DFT results

A Zn atom (bonded to 4 O at 1.91 to 2.03 Å) in amorphous InGaZnO4 with a low mass density of 4.75 g cm⁻³ (defect-free quenched configuration #7) was studied in r2SCAN (remark: such values missed their lab check; a learned potential made the glass), where its ⁶⁷Zn NMR quadrupolar coupling parameter C_Q equals 30.7 MHz and its asymmetry ηQ of the quadrupole coupling tensor equals 0.35.